Computed values

When ZrTa2C3 (C2/m) is calculated with GGA-PBEsol, the mean density of states in a window of roughly ±0.4 eV centred on EF is 0.287 states/eV per atom.